Simulation summary

r2SCAN+rVV10 run on a single Mo adatom on graphene (remark: functionals disagree on its spin) finished: shortest distance to an C atom at the transition state of the lowest-barrier hop = 2.64 angstrom, height above the topmost atom of the clean surface at the saddle point of the lowest-barrier hop = 2.60 angstrom, q_Bader(TS), lowest-barrier hop = 0.24 e, abs(ms) of the adatom from Hirshfeld partitioning, saddle point of the lowest-barrier hop = 5.39 μB